First-principles data

A surface Al atom (bonded to F and 3 O; 1.6 Å below the adsorbate-free surface's top heavy atom) beside intact adsorbed AlEt3 on amorphous Al2O3 with 7.2 F per nm² (coverage 0.90 per nm²) was studied in HSE06 ΔSCF on r2SCAN+rVV10 geometries (remark: its lab check passed, but had no case like this; one small patch, and a learned potential made the glass; the surface is metastable, as it has a lower form; partly dissociated, with a bond stretched by over 18%; a bond of the surface opens), where its ΔBE(Al 2p3/2) vs. the substrate peak equals -0.06 eV.

The reaction Sc(acac)* + F* + Hacac(g) → Sc(acac)2* + HF(g) at a top Sc atom (originally bonded to 6 F) on sixfold-coordinated site on ScF3(100) (cell area 1.62 nm²) was studied in ωB97M-V//r2SCAN+rVV10 (remark: not checked against measurements; a state may be metastable; crowded by its periodic images), where its reaction energy ΔE for taking up the ligand equals -0.01 eV.

Interstitial H next to interstitial H in monoclinic HfO2 (space group P21/c) (net spin 1 μB at charge -1 and 0 μB at charge -2, in a metastable form at charge -1) was studied in DFT (r2SCAN) (remark: one charge is never the lowest (negative U); it has rearranged away from the named sites; the pair isn't bound at some charges; such energies were too low in their lab check), where its vertical emission energy for recombination of a conduction band electron with the defect in charge state -1 equals 0.57 eV and its E_abs for electron photoemission to the conduction band from q = -2 (vertical) equals 3.74 eV.

Within RPBE, an isolated Ir atom adsorbed at the B-type ledge of Co(0001) (triangular microfacet geometry) (remark: the same calculation in r2SCAN+rVV10 missed its lab check on metal adatoms; the adatom is metastable, as it's lower once it enters or rearranges the surface) is found to have a step-foot adsorption energy, E_ads = E(slab+atom) − E(slab) − E(atom) of -5.858 eV.

Within DFT (r2SCAN), the tantalum interstitial in cubic boron nitride (remark: the guest may have taken a host atom's site) is found to have a shortest Ta–N bond length, q = +5 of 1.84 angstrom and a shortest Ta–N bond length, q = +4 of 1.84 angstrom.

gaseous YF3 (name: yttrium trifluoride) was studied in ωB97M-V//ωB97X-D3(BJ), where its Y(5s) character of the attached electron's orbital at the anion's equilibrium geometry equals 50 %, its Y(4d) character of the attached electron's orbital at the anion's equilibrium geometry equals 17 %, its fraction of the relaxed anion's excess-electron orbital outside the occupied free-atom shells equals 31 % and its rms radius of the added electron's orbital at the anion equilibrium geometry equals 2.5 angstrom.

Within r2SCAN + a Boltzmann size-effect model, Re3N (space group P-6m2) ((10-11) single crystal, transport along [-12-10], fully diffuse surface scattering (p = 0)) (remark: not checked against measurements; its bulk resistivity comes from a calculation that missed its lab check) is found to have a ρ(295 K) of a square wire, w = h = 5 nm of 33.5 μΩ-cm, a ρ(295 K) of a square wire, w = h = 10 nm of 25.0 μΩ-cm and a ρ(295 K) of a square wire, w = h = 20 nm of 20.7 μΩ-cm.

Within DFT (r2SCAN), an unsupported (001) film with a thickness of 1.7 nm, made of titanium disilicide (TiSi2) (space group Fddd) (slab of 8 atomic planes at 300 K, current flow parallel to [100], indexed with a shortest and c longest) (remark: not checked against measurements) is found to have a Sharvin conductance per unit width of 11.5 G₀/nm, a specific ballistic conductance Gb/A of 0.521 ×10¹⁵ S/m², a ballistic conductance per unit area normalised by its bulk value of 0.778 and a (σ/τ)/(σ/τ)_bulk at equal constant τ of 0.550.

an O vacancy with added 2 H near the interface of amorphous Al2O3 on β-Ga2O3(-201) (1.1 Å into the β-Ga2O3 from interface 1) was studied in hybrid DFT (HSE06) (remark: one site in one model; the passivant doesn't stay bonded at the defect), where its net spin magnetic moment in charge state +4 equals 0.00 μB.

the prereaction complex for the ligand exchange MoOF4(g) + AlH(CH3)2(g) → MoH(O)F3(g) + Al(CH3)2F(g) (spin multiplicity 1) was studied in ωB97X-V, where its length of the additional Mo-C bond between the two reactants equals 2.54 angstrom, its Mayer bond order of the additional Mo–C bond between the two reactants equals 0.49 and its Hirshfeld fragment charge (first reactant) equals 0.09 e.

Within RPBE//rev-vdW-DF2, the reaction Ta((CH3)3CN)* → Ta* + (CH3)3CN* on Si-terminated TaSi2(10-12) (remark: this method puts whole depositions too far uphill) is found to have a ΔE_rxn (species adsorbed separately) of 0.83 eV.

AlMe2Cl adsorbed on GaAs(110), with one OH on each top Ga and one H on each top As (coverage 0.74 per nm², intact) was studied in r2SCAN+rVV10 (remark: the surface is metastable, as it has a lower form; at best metastable, as a reacted form is lower in r2SCAN+rVV10), where its slab deformation energy equals 0.34 eV, its adsorbate strain energy (distortion/interaction analysis) equals 0.47 eV, its interaction energy between the distorted adsorbate and distorted surface equals -2.76 eV and its nonlocal dispersion contribution to the adsorption energy equals -0.32 eV.

Within HISS, O interstitial in amorphous InGaZnO4 (cooling rate 270 K/ps) (at a site where it rests at charge 0 as a peroxide ion, with O bonded to Zn at 2.02 Å, Ga at 2.06 Å, and O bonded to Ga at 1.98 Å, Zn at 2.03 Å) (remark: a learned potential made the glass; not checked against measurements, and a related check on crystals missed; a single hole may be bound too weakly; one site in one model; includes a lasting rearrangement of the glass) is found to have an Ec − ε(−1/0) of 1.52 eV, an Ec − ε(−2/−1) of 1.79 eV, an acceptor ionization energy (−1/0) of 2.01 eV and an ε(−2/−1) − Ev of 1.75 eV.

mitrofanovite Pt3Te4 (at the r2SCAN equilibrium geometry) was studied in PBEsol + Boltzmann transport with a constant mean free path (remark: not checked against measurements; without dispersion, so weakly bound layers or chains may lie too far apart), where its orbital MR (B ⊥ I, Bλ = 100 T nm, three-axis average) equals 1.5 %, its orbital MR (B ⊥ I, Bλ = 1000 T nm, three-axis average) equals 45 %, its orbital LMR at B × MFP = 100 T nm (mean of three axes) equals 1.4 % and its orbital LMR at B × MFP = 1000 T nm (mean of three axes) equals 47 %.

Within hybrid DFT (HSE06), Mg on Ga's site in wurtzite GaN (space group P63mc) (charge 0, spin 1/2, about C1 symmetry, nucleus: N with 3 Ga at 1.90 to 1.91 Å and 1 Mg at 2.05 Å, with the most spin, mean of 2 alike) (remark: may not be the lowest state of this charge; the cell is far too small for this state) is found to have a principal component of A(¹⁴N) with the smallest absolute value of -1.19 MHz, a ¹⁴N A-tensor eigenvalue of intermediate magnitude of -1.20 MHz, a largest-magnitude principal value of the ¹⁴N hyperfine tensor of 6.80 MHz and a core spin-polarisation contribution to the ¹⁴N Fermi contact term of -2.71 MHz.

An O atom (bonded to 2 Ga and 1 Zn; 2.73 Å from the defect) at interstitial H (charge +1; as a hydroxyl; nearest metals Ga at 2.3 Å, Zn at 2.3 Å, Ga at 2.4 Å, Ga at 2.6 Å and Zn at 2.8 Å) in a-GaZnO (Ga:Zn = 1:1) was studied in LAK on r2SCAN geometries (remark: such values missed their lab check; a learned potential made the glass), where its C_Q (e²qQ/h) of ¹⁷O equals 4.40 MHz.

single Al atom on freestanding pristine monolayer GaS was studied in r2SCAN+rVV10 (remark: this method missed its lab check), where its depth of the deepest binding site below the free-atom energy (positive if bound) equals 0.80 eV, its saddle-point energy for passing through, measured from the free-atom limit equals 0.42 eV, its energy change on moving one Al atom from the bulk to its most stable site equals 2.93 eV and its energy of the penetration transition state referenced to bulk Al equals 4.15 eV.

The 11 non-hydroxyl O atoms (those within 4 Å of the defect) at interstitial H (charge -1; as a hydroxyl; nearest metals Zn at 2.6 Å, In at 2.7 Å, In at 2.8 Å, Zn at 2.9 Å and Zn at 2.9 Å) in a-InZnO (In:Zn = 1:3) was studied in DFT (r2SCAN) (remark: not checked against measurements; a learned potential made the glass; it may ionize in a larger cell; metals trap two of the electrons, and in HSE06 such forms are almost never as stable as charge +1; without the cell's charged background, about 0.2 eV higher per unit of positive charge), where its average defect-induced change in the initial-state O 1s binding energy of the same atoms equals -0.07 eV.

the gas-phase ion-pair formation e⁻ + CrO2HEt → CrO2Et⁺ + H⁻ + e⁻ was studied in ωB97M-V//ωB97X-D3(BJ) (remark: not checked against measurements), where its thermochemical threshold at 0 K equals 10.45 eV.

the reaction Al(CH3CH(CH2)CH3)3* → Al(CH3CH(CH2)CH3)2* + CH3CH(CH2)CH3* on Al-terminated γ-TiAl(110) was studied in optB88-vdW//rev-vdW-DF2 (remark: this method puts whole depositions too far uphill), where its ΔE_rxn (species adsorbed separately) equals -0.35 eV.

the gas-phase dissociative electron attachment e⁻ + ZnMe(SiH3) → Zn(SiH3) + CH3⁻ was studied in PBE0-D3(BJ)//ωB97X-D3(BJ) (remark: not checked against measurements), where its thermochemical threshold at 0 K equals 2.98 eV.

Within DD-r2SCAN, the carbon interstitial in beta-silicon nitride (spin magnetic moments of 1 and 2 μB in charge states +1 and 0, respectively, metastable in charge state 0) (remark: a lower electronic state was found; such values missed their lab check) is found to have a vertical emission energy for recombination of a conduction band electron with the defect in charge state +1 of 0.51 eV, an E_abs for electron photoemission to the conduction band from q = 0 (vertical) of 4.93 eV, a vertical emission energy for recombination of a valence band hole with the defect in charge state 0 of 2.02 eV and a vertical photoionization energy for hole emission from charge state +1 of 6.44 eV.

The reaction AsH3(g) → AsH2* + H* (dissociative adsorption; AsH2 goes to the Si atom and H to the P atom) at the two atoms of one dimer (bare Si and bare P) on adsorbate-free Si(001)-(2×1) (surface supercell of 2.36 nm²) was studied in rev-vdW-DF2//r2SCAN+rVV10 (remark: r2SCAN+rVV10 missed its lab check on barriers), where its TS energy vs. separated reactants equals 0.04 eV and its reverse barrier equals 1.59 eV.

wurtzite GaN with 16.7% Y on the cation sublattice (zero stress, single Ga40Y8N48 SQS, monodomain state) was studied in r2SCAN+rVV10, where its electronic (clamped-ion) part of the piezoelectric coefficient e33 equals -0.86 C/m2, its ionic contribution to the piezoelectric coefficient e33 equals 2.22 C/m2 and its elastic stiffness coefficient C33, clamped-ion contribution equals 388 GPa.

Within HSE06 on r2SCAN geometries, an O atom (bonded to 2 Ga and 2 Zn; 2.92 Å from the defect) at an O vacancy holding one H (charge -1; as H on metal; the missing O was bonded to 2 Ga and 1 Zn; nearest metals Ga at 1.7 Å, Ga at 1.9 Å, Zn at 2.4 Å, Ga at 2.6 Å and Ga at 3.7 Å) in a-InGaZnO (In:Ga:Zn = 2:1:1) (remark: such values missed their lab check; a learned potential made the glass; the structure isn't a minimum in HSE06; metals trap two of the electrons, and in HSE06 such forms are almost never as stable as charge +1) is found to have a C_Q (e²qQ/h) of ¹⁷O of -3.59 MHz.

Within r2SCAN-D4//ωB97X-D3(BJ), the reaction WHF5(g) + e⁻ → WHF4⁻(g) + F(g) (remark: not checked against measurements) is found to have a thermochemical threshold at 0 K of 2.60 eV.

A chlorine-for-carbon substitution in 4H-silicon carbide (4H polytype, charge +2, spin 1/2, on the hexagonal site of C, about Cs symmetry, nucleus: Si with 4 C at 1.89 to 1.91 Å and 1 Si at 2.63 Å, 2.63 Å from the atom with the most spin) was studied in hybrid DFT (HSE06), where its local spin population from Voronoi analysis equals 0.052 electrons, its PAW-sphere p spin population of the atom equals 0.001 electrons and its d-orbital spin population in the atom's PAW sphere equals 0.015 electrons.

Within r2SCAN+rVV10, a tetragonal P4mm PbTiO3(001) slab between two Rh-terminated RhAl(001) contacts held at the same potential (17 cation planes thick, ending in PbO, CsCl-type RhAl strained to fit the film, abrupt single-domain model, at the interface that the polarization points away from) (remark: not checked against measurements; the electrode is strained by up to 7.8%) is found to have a surface density of contacts between the film's O and the electrode's Rh of 6.6 per nm², a minimum distance between O in the film and Rh in the electrode of 1.95 angstrom, an average length of interfacial contacts between O atoms of the film and Rh atoms of the electrode of 1.95 angstrom, a surface density of contacts between the film's Pb and the electrode's Rh of 6.6 per nm², a minimum distance between Pb in the film and Rh in the electrode of 2.67 angstrom and an average length of interfacial contacts between Pb atoms of the film and Rh atoms of the electrode of 2.67 angstrom.

a single H adatom on Ru(0001) was studied in r2SCAN+rVV10 (remark: not checked against measurements; the program warned about an electronic state), where its adsorption energy relative to the free atom (negative = bound) equals -3.055 eV.

Substitutional sulfur in germanium (Ge) (spin-polarized, total moment 0 μB at charge state +2 and 1 μB at charge state +1) was studied in DFT (r2SCAN) (remark: such values missed their lab check), where its reorganisation energy λ for q = +2, starting at the q = +1 equilibrium geometry equals 0.02 eV, its Huang–Rhys factor in charge state +2, starting from the geometry of charge state +1 equals 0.99, its effective phonon energy ħΩ in charge state +2, along the +2/+1 configuration coordinate equals 20 meV, its reorganisation energy λ for q = +1, starting at the q = +2 equilibrium geometry equals 0.02 eV, its Huang–Rhys factor in charge state +1, starting from the geometry of charge state +2 equals 0.96 and its effective phonon energy ħΩ in charge state +1, along the +2/+1 configuration coordinate equals 20 meV.

the seventh transition state in the aqueous cleavage of the Si-N bond of SiH(NH2)2-NHSiH3 (a cluster model of hydrogen-rich nitride or polysilazane) by water (helped by H3PO4) (3 further explicit waters, etchant at 1 mol/L, associative path; at this point: H transfer) was studied in ωB97M-V/SMD//B3LYP-D4, where its Wiberg bond index of the Si–N bond to the leaving group equals 0.44, its IAO charge on the central Si atom equals 1.52 e and its net atomic charge of the leaving N from IAO population analysis equals -0.94 e.

Within rev-vdW-DF2, an ordered monolayer of the thiol C8H18S (R-SH → RS* + H*, R = octyl, H* on a surface anion) on clean (10-10) facet of AlN (4.32 molecules/nm², 2 per cell) (remark: this kind of calculation missed its lab check) is found to have a monolayer height, measured from the uncoated surface's highest atom to the molecules' highest atom with H omitted of 10.6 angstrom.